Computed values

orthorhombic Ru₄Ga₃Ge (Pmmm) / r²SCAN / formation energy from the elements -0.32 eV/atom